reduced-density amorphous InGaZnO₄ (ρ = 5.24 g cm⁻³), O atom (neighbours Ga at 1.90 Å (which has 4 O), Ga at 1.95 Å (4 O), Zn at 2.11 Å (4 O), In at 2.27 Å (6 O)), undefected host, quenched structure no. 6, broadening width 1 eV, energies corrected to reproduce the experimental peak in ZnO; r2SCAN with a full core hole (remark: such values missed their lab check; a learned potential made the glass); X-ray absorption onset E_onset at the O K edge (0.25 Mb criterion) 532.85 eV; normalized first moment of the O K-edge XAS spectrum over 528–548 eV 538.29 eV; E_peak (O K-edge XAS, peak 1 of 2) 534.4 eV; O K-edge XAS peak position (peak 2 of 2) 536.5 eV